Relaxed structures from a DFT study of the reaction SiH2I2* → SiH2I* + I* on Si-terminated NiSi2(111) precovered with 7.8 Cl per nm²

They can include metastable forms and reference structures, such as a clean host or a free molecule. Learned potentials proposed many of the starting structures, and made any amorphous part.

A slab (Cl9Ni36Si72), relaxed in rev-vdW-DF2 with the first 54 atoms held:
117
Lattice="11.5344 0 0 -5.7672 9.9891 0 0 0 30" pbc="T T F"
Si 0 2.22 6
Si 3.845 2.22 6
Si 7.69 2.22 6
Si -1.922 5.55 6
Si 1.922 5.55 6
Si 5.767 5.55 6
Si -3.845 8.879 6
Si 0 8.879 6
Si 3.845 8.879 6
Ni 1.922 1.11 6.785
Ni 5.767 1.11 6.785
Ni 9.612 1.11 6.785
Ni 0 4.44 6.785
Ni 3.845 4.44 6.785
Ni 7.69 4.44 6.785
Ni -1.922 7.769 6.785
Ni 1.922 7.769 6.785
Ni 5.767 7.769 6.785
Si 0 0 7.57
Si 3.845 0 7.57
Si 7.69 0 7.57
Si -1.922 3.33 7.57
Si 1.922 3.33 7.57
Si 5.767 3.33 7.57
Si -3.845 6.659 7.57
Si 0 6.659 7.57
Si 3.845 6.659 7.57
Si 1.922 1.11 9.139
Si 5.767 1.11 9.139
Si 9.612 1.11 9.139
Si 0 4.44 9.139
Si 3.845 4.44 9.139
Si 7.69 4.44 9.139
Si -1.922 7.769 9.139
Si 1.922 7.769 9.139
Si 5.767 7.769 9.139
Ni 0 0 9.924
Ni 3.845 0 9.924
Ni 7.69 0 9.924
Ni -1.922 3.33 9.924
Ni 1.922 3.33 9.924
Ni 5.767 3.33 9.924
Ni -3.845 6.659 9.924
Ni 0 6.659 9.924
Ni 3.845 6.659 9.924
Si 0 2.22 10.709
Si 3.845 2.22 10.709
Si 7.69 2.22 10.709
Si -1.922 5.55 10.709
Si 1.922 5.55 10.709
Si 5.767 5.55 10.709
Si -3.845 8.879 10.709
Si 0 8.879 10.709
Si 3.845 8.879 10.709
Si -1.901 3.304 12.306
Si 1.948 3.315 12.278
Si 5.788 3.303 12.295
Si -3.82 6.641 12.314
Si 0.024 6.632 12.286
Si 3.876 6.639 12.292
Si -5.738 9.988 12.296
Si -1.898 9.978 12.282
Si 1.947 9.971 12.292
Ni 0.04 2.216 13.048
Ni 3.86 2.202 13.038
Ni 7.705 2.186 13.047
Ni 1.954 5.535 12.997
Ni 5.781 5.515 13.044
Ni 0.027 8.86 13.023
Ni 3.874 8.867 13.035
Ni -1.885 5.515 13.055
Ni -3.817 8.89 13.055
Si 9.654 1.106 13.82
Si 7.713 4.41 13.829
Si -1.888 7.744 13.803
Si 1.949 7.744 13.828
Si 5.793 7.745 13.787
Si 1.948 1.115 13.917
Si 5.769 1.095 13.855
Si 0.05 4.42 13.909
Si 3.853 4.41 13.893
Si 1.972 5.545 15.376
Si 0.058 8.815 15.434
Si 0.079 2.204 15.516
Si 3.841 2.189 15.456
Si 7.719 2.16 15.532
Si -1.844 5.46 15.541
Si 5.777 5.466 15.523
Si -3.805 8.8 15.489
Si 3.88 8.832 15.494
Ni -1.871 7.687 16.048
Ni 5.8 7.687 16.018
Ni 5.784 1.065 16.114
Ni 9.657 1.079 16.056
Ni 7.728 4.374 16.074
Ni 1.972 7.725 16.088
Ni 1.961 0.975 16.198
Ni 0.132 4.412 16.208
Ni 3.818 4.406 16.183
Si 7.723 6.589 16.909
Si -1.793 9.846 16.872
Si 5.741 9.87 16.911
Si -1.859 3.286 16.987
Si 5.777 3.29 16.992
Si 3.886 6.633 16.994
Si 0.056 6.66 17.014
Si 1.963 9.939 16.972
Si 1.979 3.952 17.597
Cl 2.186 1.893 18.311
Cl 7.742 0.027 19.042
Cl -3.804 6.643 18.979
Cl 4.172 6.837 19.032
Cl -0.28 7.081 19.027
Cl 5.636 9.821 18.981
Cl -1.861 3.285 19.06
Cl 5.818 3.268 19.067
Cl 1.859 4.677 19.543
